When AuCu3-type ScIn3 in Pm-3m is calculated with PBEsol, the density of states within about 0.2 eV of the Fermi level is 0.491 states/eV per atom. We ran r²SCAN on Al₂Hf₄CN in P3̄m1 (-2.4% equibiaxial strain in (0001)) and found that its density of states within about 0.2 eV of the Fermi level is 0.320 states/eV per atom.